Computed values

Q: What does HSE06+D3(BJ) give for trigonal Mg4As2O9 [P-3c1]?
A: The calculated band-gap energy is 4.90 eV.

Q: What does r²SCANh give for tetragonal ordered Ge0.9Si0.1 [I-4m2] (+2.25% shear strain between [100] and [001]) (remark: doubtful: the step to a band edge, which was taken from another method's bands, may not hold here)?
A: The calculated minimum direct energy gap is 0.935 eV.

Task: estimate the PBE result for rock-salt cesium hydride.
Answer: ε_s 10.5

Task: estimate the PBEsol result for CsCl-type ruthenium monosilicide (remark: doubtful).
Answer: electronic DOS in a window of about ±0.2 eV centered on the Fermi energy 0.129 states/eV per atom

Q: What does HSE06@PBE give for SrCaS2 [R-3m]?
A: The calculated minimum direct energy gap is 4.080 eV.

Q: What does PBEsol give for tetragonal ordered AgAl0.5Ga0.5Se2 [I-4]?
A: The cell volume per atom is 24.2 Å^3/atom.

Task: estimate the HSE06@PBE result for monoclinic ordered Cd0.75Zn0.25Se [P2_1] (+1.5% uniaxial strain along [001]).
Answer: calculated minimum direct energy gap 1.540 eV

Q: What does PBEsol give for PbGeSi4N8 [Pm]?
A: The wavenumber of the lowest-lying optical phonon at the Brillouin zone centre (negative if imaginary) is 52.71 cm^-1.

Task: estimate the SevenNet-l3i5 (machine-learned potential) result for tetragonal Sr5Hg4Al [P4/mmm].
Answer: Hill-averaged shear modulus G_H 14.23 GPa, Young's modulus (Voigt–Reuss–Hill average) 36.73 GPa, second-order elastic constant C11 44.43 GPa, second-order elastic constant C12 21.54 GPa, second-order elastic constant C13 21.83 GPa and second-order elastic constant C33 43.98 GPa

Q: What does PET-MAD-S 1.6 (machine-learned potential) give for hexagonal TiSiC2 [P6_3mc] (-1% biaxial strain in the (0001) plane)?
A: The strain energy is 2.585 meV per atom and the avg. in-plane stress (+ = tension) is -3.553 GPa.

Q: What does rev-vdW-DF2 give for monoclinic NbVO5 [Cm] (+3% biaxial strain in the (001) plane, other dimensions held) (remark: doubtful)?
A: The CBM effective mass is 3.29 m_e.

Q: What does PBE give for rhombohedral Ti2CN [R-3m] (-2% biaxial strain in the (0001) plane)?
A: The lattice parameter along the a axis is 2.975 Å, the unit-cell edge length c is 30.10 Å, the mass density is 5.259 g cm⁻³, the average nearest-neighbor distance is 2.113 Å, the shortest N–neighbor distance in the first coordination shell is 2.110 Å and the first-shell N bond distance (max.) is 2.146 Å.

Task: estimate the MACE-MPA-0 (machine-learned potential) result for SnN [Fm-3m].
Answer: cell volume per atom 14.8 Å^3/atom

Task: estimate the GW (G0W0@PBE) result for trigonal MgSiNSb [P3m1] (-1% uniaxial strain along [0001]).
Answer: calculated minimum direct energy gap 0.869 eV

Task: estimate the PBEsol result for B2 ZnAg.
Answer: mass density 9.473 g cm⁻³, average nearest-neighbor distance 2.702 Å, lattice parameter along the a axis 3.120 Å and average Zn-site bond length (8 nearest neighbors) 2.702 Å
When it is measured, a = 3.156 Å (CsCl type).

Task: estimate the PET-MAD-S 1.6 (machine-learned potential) result for tetragonal PbSn4SeTe4 [I4mm].
Answer: cell volume per atom 32.2 Å^3/atom